Formula, Symmetry, System, Functional, Remark, Calculated E_gap [eV]
Cu₂CdSiSe₀.₄₁₇S₃.₅₈₃, "Pmn2₁, No. 31", disordered solid solution, HSE06, -, 2.26
Sc0.5In1.5Ge2O7, C2/m, random alloy, HSE06, -, 4.28
Na3NdSc2Te6, C2/m, -, r²SCAN+rVV10, 4f levels left out, 1.10
Ba₂Ir₀.₄₆₇Sn₀.₅₃₃O₄, "I4/mmm, No. 139", disordered solid solution, HSE06, -, 1.28
orthorhombic Nb₁₆Ba₃O₂₃, "Cmmm, No. 65", -, r2SCAN, -, 0.00
Cu₀.₂₅Ni₀.₇₅Nb₂O₆, "Pbcn, No. 60", disordered solid solution, HSE06, -, 3.47
CdSiP₁.₅As₀.₅, "I-42d, No. 122", disordered solid solution, HSE06, -, 1.89
SrNb₀.₂₅V₀.₇₅O₃, "Pm-3m, No. 221", disordered solid solution, HSE06, -, 1.47
Ge₀.₂₅Ni₀.₇₅O, "Fm-3m, No. 225", disordered solid solution, HSE06, "The cell didn't keep the structure that is given, since its atoms moved up to 1.4 Å from their sites and it was strained by 12%, so its values are those of a distorted form", 1.24
AgInS₀.₅Te₁.₅, "I-42d, No. 122", disordered solid solution, HSE06, -, 0.97
Ca₀.₁Sr₀.₉WO₄, "I4₁/a, No. 88", disordered solid solution, HSE06, -, 6.03
Cr₀.₈₈₁Mo₀.₁₁₉Si₂, "P6₂22, No. 180", disordered solid solution, HSE06, -, 1.27
Cu₂Hg₀.₇₅Fe₀.₂₅SiS₄, "Pmn2₁, No. 31", disordered solid solution, HSE06, -, 1.87
Ru₀.₀₆₇Ge₀.₉₃₃Te, "R3m, No. 160", disordered solid solution, HSE06, -, 0.55
hexagonal Mn₂Zr, "P6₃/mmc, No. 194", -, r2SCAN, -, 0.00
Sr₀.₆₅Ca₀.₃₅MoO₄, "I4₁/a, No. 88", disordered solid solution, HSE06, -, 5.10